- NaAuTe [P63/mmc, hexagonal]: DFT (LDA) Hill shear modulus 15.65 GPa, E_Hill 41.92 GPa, C11 123.8 GPa, C12 81.78 GPa, C13 20.21 GPa, C33 29.93 GPa